When SrCaRh2Sn2 in Imma is calculated with AM05 (remark: doubtful: it includes the strain energy of another functional's geometry), the energy of mixing ΔE_mix (reference states: SrRhSn and CaRhSn, both in space group P4/nmm) is 6.233 meV/atom.